Calculated properties

PBEsol predicts that a 4-atom Ir cluster on α-cristobalite SiO2(101) at 4.9 F nm⁻² (unreacted with the surface) (remark: the same calculation in r2SCAN+rVV10 missed its lab check; rests on an intact structure that is metastable against reacting with the surface; the flat form isn't level) has an energy of the heaped or upright form less the flat-lying form of -1.86 eV.
rev-vdW-DF2 predicts that Al4/MoS2 monolayer, freestanding, with 1 in 16 top S atoms vacant (unreacted with the surface) (remark: the same calculation in r2SCAN+rVV10 missed its lab check; the flat form isn't level) has an energy of the heaped or upright form less the flat-lying form of -0.20 eV.
r2SCAN+rVV10 gives a 6-atom Ti cluster on bare TiN(111), ending in Ti (unreacted with the surface) (remark: this method missed its lab check; a larger cell may hold a lower, longer shape; the slab's magnetism may be an artefact) an energy of the heaped or upright form less the flat-lying form of 1.11 eV.
PBEsol predicts that the clean α-Al2O3(0001) surface with an adsorbed Ta_5 cluster (unreacted with the surface) (remark: the same calculation in r2SCAN+rVV10 missed its lab check; the flat form isn't level) has an energy of the heaped or upright form less the flat-lying form of -0.27 eV.
PBEsol predicts that Cu_5 on clean β-Si3N4(0001) (unreacted with the surface) (remark: the same calculation in r2SCAN+rVV10 missed its lab check; the program warned about an electronic state; the surface is metastable, as it has a lower form) has an energy of the heaped or upright form less the flat-lying form of 0.42 eV.
rev-vdW-DF2 predicts that a 3-atom Al cluster on bare MgO(100) (unreacted with the surface) (remark: the same calculation in r2SCAN+rVV10 missed its lab check) has an energy of the heaped or upright form less the flat-lying form of 0.05 eV.
RPBE predicts that Pd_5 supported on bare W2N(001) with the tetragonal β-Mo2N structure (unreacted with the surface) (remark: the same calculation in r2SCAN+rVV10 missed its lab check; the surface is metastable, as it has a lower form) has an energy of the heaped or upright form less the flat-lying form of 2.49 eV.
rev-vdW-DF2 predicts that a Mo cluster of 4 atoms on the Si(111) surface, each top Si site bearing a single CH3 (unreacted with the surface) (remark: the same calculation in r2SCAN+rVV10 missed its lab check; may include a change of the surface itself; rests on an intact structure that is metastable against reacting with the surface) has an energy of the heaped or upright form less the flat-lying form of -0.39 eV.
r2SCAN+rVV10 gives Pt_2 cluster adsorbed on Ru(0001) (unreacted with the surface) (remark: this method missed its lab check) an energy of the heaped or upright form less the flat-lying form of 2.85 eV.
rev-vdW-DF2 predicts that Pd_5 cluster on monolayer WSe2 (unreacted with the surface) (remark: the same calculation in r2SCAN+rVV10 missed its lab check) has an energy of the heaped or upright form less the flat-lying form of -0.41 eV.
r2SCAN+rVV10 gives Zn_5 cluster on the clean m-HfO2(-111) surface (unreacted with the surface) (remark: this method missed its lab check; the flat form isn't level) an energy of the heaped or upright form less the flat-lying form of -0.14 eV.
r2SCAN+rVV10 gives a 6-atom Au cluster on Cu(100) (unreacted with the surface) (remark: this method missed its lab check; a larger cell may hold a lower, longer shape) an energy of the heaped or upright form less the flat-lying form of 0.93 eV.
HSE06+D3(BJ)//r2SCAN+rVV10 gives Ti_4 cluster on the clean GaN(10-10) surface (unreacted with the surface) (remark: the same calculation in r2SCAN+rVV10 missed its lab check; a much lower form may have been missed; rests on an intact structure that is metastable against reacting with the surface; the flat form isn't level) an energy of the heaped or upright form less the flat-lying form of 2.93 eV.
rev-vdW-DF2 predicts that a cluster of 5 Rh atoms on graphene (unreacted with the surface) (remark: the same calculation in r2SCAN+rVV10 missed its lab check) has an energy of the heaped or upright form less the flat-lying form of -0.81 eV.
PBEsol gives an adsorbed tungsten cluster of 6 atoms on clean distorted cubic TaN(100) (unreacted with the surface) (remark: the same calculation in r2SCAN+rVV10 missed its lab check; rests on an intact structure that is metastable against reacting with the surface; a soft, vacancy-free slab, unlike the real crystal) an energy of the heaped or upright form less the flat-lying form of 0.04 eV.
rev-vdW-DF2 gives 4-atom Mo nanocluster on ML h-BN (unreacted with the surface) (remark: the same calculation in r2SCAN+rVV10 missed its lab check; the flat form isn't level) an energy of the heaped or upright form less the flat-lying form of -0.46 eV.
HSE06+D3(BJ)//r2SCAN+rVV10 predicts that a 2-atom Ag cluster on monolayer 1T-HfS2 (unreacted with the surface) (remark: the same calculation in r2SCAN+rVV10 missed its lab check; the program warned about an electronic state) has an energy of the heaped or upright form less the flat-lying form of 0.24 eV.
r2SCAN+rVV10 predicts that Co_2 cluster on the clean RuO2(110) surface (unreacted with the surface) (remark: this method missed its lab check; rests on an intact structure that is metastable against reacting with the surface; the slab's magnetism may be an artefact) has an energy of the heaped or upright form less the flat-lying form of 1.95 eV.
HSE06+D3(BJ)//r2SCAN+rVV10 predicts that Ag4 adsorbed on clean wurtzite ZnO(10-10) (unreacted with the surface) (remark: the same calculation in r2SCAN+rVV10 missed its lab check) has an energy of the heaped or upright form less the flat-lying form of 0.47 eV.
r2SCAN+rVV10 gives Pd_5 cluster on the clean AlN(10-10) surface (unreacted with the surface) (remark: this method missed its lab check; a larger cell may hold a lower, longer shape) an energy of the heaped or upright form less the flat-lying form of 0.04 eV.
r2SCAN+rVV10 gives Fe_6 cluster adsorbed on W(110) (unreacted with the surface) (remark: this method missed its lab check) an energy of the heaped or upright form less the flat-lying form of 1.24 eV.
PBEsol gives a 2-atom Mo cluster on monolayer MoTe2 (unreacted with the surface) (remark: the same calculation in r2SCAN+rVV10 missed its lab check; rests on an intact structure that is metastable against reacting with the surface) an energy of the heaped or upright form less the flat-lying form of 0.30 eV.